{"formula": "outward diffusion of P at the Co/Si-terminated CoSi2(110) surface", "case": "1.2 P atoms/nm², from its most stable site up to 2.15 Å deep to that on the surface", "xc": "RPBE on rescaled rev-vdW-DF2 geometries", "remark": "not checked against measurements; the saddle leads to a state with a displaced host atom; not the effective barrier, as the route passes a lower minimum that would trap the atom", "transition-state energy relative to the initial state, excluding zero-point energy [eV]": 0.12}